First-principles data

The reaction 1/2 Cl2(g) → Cl(surface) on initially bare InP(110), after adsorbing 12.2 Cl per nm² (1.47 nm² cell) was studied in r²SCAN+rVV10 (remark: this method missed its lab check on metals; a rebuilt layer, which a real surface needn't reach), where its average reaction energy from zero to this coverage equals -1.76 eV and its interval-averaged reaction energy (coverage from 10.9/nm² to the current coverage) equals -2.07 eV. Within RPBE//r²SCAN+rVV10, the reaction HCl(g) → Cl(surface) + 1/2 H2(g) on Cl adsorbed on clean Mo(100), coverage 5.1 nm⁻² (0.79 nm² slab cell) (remark: r2SCAN+rVV10 missed its lab check; a rebuilt layer, which a real surface needn't reach; r2SCAN+rVV10's magnetism here may be an artefact) is found to have an average reaction energy from zero to this coverage of -1.93 eV.